Calculated properties

PbSrTi2O6 in P4mm | LAK | computed band gap 2.49 eV [experiment: Pb0.5Sr0.5TiO3 (alloy): optical gap = 3.55 eV (film)]
orthorhombic TiSiO<sub>4</sub> in Cmmm, +1.6% biaxial strain parallel to (001), zero out-of-plane strain | GW (G₀W₀@LDA) | computed smallest direct gap 2.774 eV
GaAl3N4 in P-4m2, at 10 GPa | DFT (PBEsol) | volume 10.2 Å³ per atom
tetragonal PtZn<sub>3</sub>Se<sub>3</sub>Te in P4/mmm | RPBE | energy of formation -0.22 eV per atom
hexagonal lanthanum praseodymium zinc silicide LaPrZn<sub>6</sub>Si<sub>4</sub> in P6/mmm, under biaxial strain of -1.2% in the (0001) plane | DFT (r2SCAN) | density of states within about 0.4 eV of the Fermi level 0.581 states/eV per atom | spin polarisation near the Fermi level 27.49 % | largest spin moment on one atom 2.279 μB
tetragonal strontium hafnium tin oxide Sr<sub>2</sub>HfSnO<sub>6</sub> in P4/m | DFT (PBE) (remark: doubtful) | mean electron mass 0.38 electron masses
bcc Ta, +4.5% biaxial strain parallel to (110), zero out-of-plane strain | DFT (PBEsol) | density of states within about 0.2 eV of the Fermi level 1.494 states/eV per atom | mean Fermi velocity 5.339 10⁵ m/s | energy relative to the unstrained cell 90.47 meV/atom | mean in-plane stress, positive in tension 16.58 GPa
rhombohedral strontium silicide SrSi<sub>2</sub> in R-3m | DFT (r2SCAN) | density of states within about 0.2 eV of the Fermi level 0.166 states/eV per atom | mean Fermi velocity 4.222 10⁵ m/s